Simulation summary

G0W0@ωB97X-D3(BJ)//ωB97X-D3(BJ) run on gaseous Fe(iPr-amd), name: (N,N'-diisopropylacetamidinato)iron (remark: not checked against measurements; a ground state's spin is unsure) finished: binding energy of occupied level 13 (counted from the highest, with levels of like energy grouped) = 12.5 eV, binding energy of occupied level 14 (counted from the highest, with levels of like energy grouped) = 12.5 eV, binding energy of occupied level 15 (counted from the highest, with levels of like energy grouped) = 12.5 eV, binding energy of occupied level 16 (counted from the highest, with levels of like energy grouped) = 12.6 eV, binding energy of occupied level 17 (counted from the highest, with levels of like energy grouped) = 12.8 eV, binding energy of occupied level 18 (counted from the highest, with levels of like energy grouped) = 12.9 eV
G0W0@ωB97X-D3(BJ)//ωB97X-D3(BJ) run on gaseous SiF2(SH), name: difluoro(sulfanyl)silicon (remark: not checked against measurements) finished: binding energy of occupied level 13 (counted from the highest, with levels of like energy grouped) = 17.8 eV, binding energy of occupied level 14 (counted from the highest, with levels of like energy grouped) = 19.5 eV, binding energy of occupied level 15 (counted from the highest, with levels of like energy grouped) = 23.6 eV, binding energy of occupied level 16 (counted from the highest, with levels of like energy grouped) = 37.7 eV